Simulation summary

NiAl (Pm3̄m), [11̄0]-oriented step edge on the (110) face, single-layer height, without reconstruction by r2SCAN+rVV10 on rescaled PBEsol geometries (remark: not checked against measurements; not resolved from the numerical error) -> step-step repulsion strength A (energy per length A/w² at step spacing w) 345 meV Å
Al (Fm3̄m), [010]-oriented step edge on the (100) face, single-layer height, without reconstruction by LDA on rescaled PBEsol geometries (remark: not checked against measurements; not converged with the slab's thickness or the k-mesh; not resolved from the numerical error) -> step-step repulsion strength A (energy per length A/w² at step spacing w) -166 meV Å
Mo (Im-3m), step along [001] on the (110) surface, unreconstructed, one layer high by DFT-PBEsol (remark: not checked against measurements; not resolved from the numerical error) -> step-step repulsion strength A (energy per length A/w² at step spacing w) -195 meV Å
Rh (Fm3̄m), [011]-oriented step edge on the (100) face, single-layer height, without reconstruction by LDA on rescaled PBEsol geometries (remark: not checked against measurements; fitted to a few narrow terraces) -> step-step repulsion strength A (energy per length A/w² at step spacing w) 174 meV Å